DFT results

## La₂CdRhO₆ in P2₁/c
DFT (r2SCAN) results
mean Bader charge (La): 2.16 e
mean Bader charge (Cd): 1.29 e
mean Bader charge (Rh): 1.59 e
mean Bader charge (O): -1.20 e

## LaCeO₂Se in P3m1
DFT (r2SCAN) results
volume: 20.4 Å³ per atom